Computed values

Q: What does SevenNet-l3i5 (machine-learned potential) give for CdSnSSe (space group R3m) (lattice fixed to that of PbSnSSe)?
A: The elastic constant C11 is 26.80 GPa, the elastic constant C12 is 31.67 GPa, the elastic constant C13 is 0.08 GPa, the elastic constant C33 is 11.09 GPa and the elastic constant C44 is -8.32 GPa.

Task: estimate the PBEsol result for rock-salt VO (space group Fm-3m) (remark: doubtful: the cell is unstable against strain in DFT).
Answer: elastic constant C11 518.7 GPa, elastic constant C12 154.2 GPa and elastic constant C44 -73.11 GPa

Q: What does MACE-MPA-0 (machine-learned potential) give for LuScTa2O8 (space group I-4)?
A: The elastic constant C11 is 213.6 GPa, the elastic constant C12 is 189.6 GPa, the elastic constant C13 is 62.09 GPa, the elastic constant C33 is 211.5 GPa and the elastic constant C44 is -13.36 GPa.

Q: What does MACE-MPA-0 (machine-learned potential) give for PbZn4S4Se (space group R3m)?
A: The elastic constant C11 is 85.23 GPa, the elastic constant C12 is 38.85 GPa, the elastic constant C13 is 28.27 GPa, the elastic constant C33 is 99.49 GPa and the elastic constant C44 is -31.20 GPa.

Q: What does PBEsol give for BaZnF4 (space group R-3m) (remark: doubtful: the cell is unstable against strain in DFT)?
A: The elastic constant C11 is 48.98 GPa, the elastic constant C12 is 104.5 GPa, the elastic constant C13 is 69.43 GPa, the elastic constant C33 is 102.0 GPa and the elastic constant C44 is 35.34 GPa.

Task: estimate the PBE+D3(BJ) result for GeSSe (space group P3m1) (remark: doubtful).
Answer: elastic constant C11 100.4 GPa

Task: estimate the PET-OMat-S (machine-learned potential) result for In3Au (space group Fm-3m).
Answer: elastic constant C11 50.30 GPa, elastic constant C12 52.55 GPa and elastic constant C44 -12.62 GPa

Task: estimate the MACE-MPA-0 (machine-learned potential) result for Ge (space group Im-3m) (P = 0.5 GPa).
Answer: elastic constant C11 54.37 GPa, elastic constant C12 72.69 GPa and elastic constant C44 5.00 GPa

Task: estimate the PET-OMat-S (machine-learned potential) result for PtNi3Ge4 (space group R3).
Answer: elastic constant C11 135.8 GPa, elastic constant C12 136.8 GPa, elastic constant C13 122.1 GPa, elastic constant C33 153.8 GPa and elastic constant C44 21.30 GPa

Task: estimate the SevenNet-0 (machine-learned potential) result for rock-salt BaTe (space group Fm-3m).
Answer: elastic constant C11 45.89 GPa, elastic constant C12 11.27 GPa and elastic constant C44 -0.59 GPa

Q: What does MACE-MPA-0 (machine-learned potential) give for Ru4Co3Ni (space group P4/mmm)?
A: The elastic constant C11 is 200.3 GPa, the elastic constant C12 is 300.3 GPa, the elastic constant C13 is 248.9 GPa, the elastic constant C33 is 308.9 GPa and the elastic constant C44 is 168.8 GPa.

Task: estimate the WC result for Na2PdI6 (space group Fm-3m) (remark: doubtful).
Answer: elastic constant C11 12.14 GPa, elastic constant C12 24.76 GPa and elastic constant C44 8.23 GPa